Calculated properties

LDA gives Hf4Ir2Co [R-3m] a magnetic moment of 0.04 μB per atom.